Calculated properties

PBEsol predicts that CaPdSnGe in Cmc2$_1$ has an electronic density of states near the Fermi level (within about 0.4 eV) of 0.357 states/eV per atom and a ΔE$_{mix}$ vs. Cmcm CaPdSn$_2$ and Cmcm CaPdGe$_2$ of 13.18 meV per atom.
r2SCAN gives indium substituting for germanium (In$_\text{Ge}$) in Ta$_6$AlGe in Pm$\bar{3}$ (1 in 4) an electronic density of states near the Fermi level (within about 0.4 eV) of 0.990 states/eV per atom.
r2SCAN gives Ti$_2$Pt$_2$GeSi in Pm a lattice constant a of 10.23 angstrom, a cell length b of 4.175 angstrom and a cell length c of 10.23 angstrom.
PET-OMat-S+D3(BJ) (machine-learned potential) predicts that Ti$_2$Pt$_2$InSb in I$\bar{4}$2d has an average volume per atom of 19.5 Å³ per atom.